Computed values

formula	space group	system	functional	result
α-gallium(III) nitride	-	interstitial tungsten, +3 charge state, S = 1/2, symmetry close to Cs	r2SCAN on HSE06 geometries	net unpaired spin on all gallium atoms combined 0.03 electrons; net unpaired spin on all nitrogen atoms combined 0.14 electrons; net unpaired spin on all tungsten atoms combined 0.83 electrons
InGaZnO4	P2/m	Mn on Ga's site, Ga and Zn ordered in rows, charge +1, spin 3/2, about Cs symmetry	HSE06	net unpaired spin on all gallium atoms combined 0.02 electrons; net unpaired spin on all indium atoms combined 0.01 electrons; net unpaired spin on all manganese atoms combined 2.93 electrons; net unpaired spin on all oxygen atoms combined 0.03 electrons; net unpaired spin on all zinc atoms combined 0.00 electrons